Computed values

calcium zinc oxysulfide [P6₃mc] by r2SCAN meta-GGA -> density 3.69 g/cm3, ΔE vs. competing phases 5 meV atom⁻¹, E_coh 4.43 eV/atom [experiment: density 3.66 g/cm³ (hexagonal, calculated from lattice parameters)]
La₂ZrO₅ [Pnma] by DFT (PBEsol) -> density 6.09 g/cm3, ΔE vs. competing phases 17 meV atom⁻¹
MgZnS2 [I-42d] by r2SCAN meta-GGA -> density 3.03 g/cm3, ΔE vs. competing phases 27 meV atom⁻¹, E_coh 3.58 eV/atom
Ti₅Zn₂C₃ [R3̄m] by r2SCAN meta-GGA -> density 5.18 g/cm3, ΔE vs. competing phases 44 meV atom⁻¹, E_coh 5.63 eV/atom, density of states at the Fermi level 0.39 per eV per atom
TiNb₂C₂ [C2/c] by r2SCAN meta-GGA -> density 6.64 g/cm3, ΔE vs. competing phases 53 meV atom⁻¹, E_coh 7.26 eV/atom, density of states at the Fermi level 0.66 per eV per atom
Li₄Hg₃Sb [Im3̄m] by r2SCAN+rVV10 -> density 8.51 g/cm3, ΔE vs. competing phases 64 meV atom⁻¹, E_coh 1.85 eV/atom, density of states at the Fermi level 0.34 per eV per atom
Ba₂Ti₆O₁₁N₂ [Cm] by r2SCAN meta-GGA -> density 4.71 g/cm3, ΔE vs. competing phases 17 meV atom⁻¹, E_coh 6.56 eV/atom
Sc6Ni16Ge7 [Fm-3m] by r2SCAN meta-GGA -> density 7.40 g/cm3, ΔE vs. competing phases -24 meV atom⁻¹, E_coh 4.94 eV/atom, density of states at the Fermi level 0.66 per eV per atom
Sc₄SiTe₃ [P2/c] by r2SCAN+rVV10 -> density 5.08 g/cm3, ΔE vs. competing phases 3 meV atom⁻¹, E_coh 4.90 eV/atom, density of states at the Fermi level 0.45 per eV per atom
211 MAX phase vanadium aluminum carbide by r2SCAN meta-GGA -> density 4.95 g/cm3, ΔE vs. competing phases -43 meV atom⁻¹, E_coh 5.73 eV/atom, density of states at the Fermi level 0.59 per eV per atom [experiment: density 4.81 g/cm³ (polycrystal)]
TaSiAs [P4/nmm] by r2SCAN meta-GGA -> density 9.78 g/cm3, ΔE vs. competing phases -50 meV atom⁻¹, E_coh 5.68 eV/atom, density of states at the Fermi level 0.24 per eV per atom
rock salt strontium polonide by r2SCAN meta-GGA -> density 6.11 g/cm3, ΔE vs. competing phases -370 meV atom⁻¹, E_coh 3.76 eV/atom [experiment: density 6.3 g/cm³ (halite type)]
Cu₂MoO₅ [C2/m] by r2SCAN meta-GGA -> density 4.72 g/cm3, ΔE vs. competing phases 31 meV atom⁻¹, E_coh 4.85 eV/atom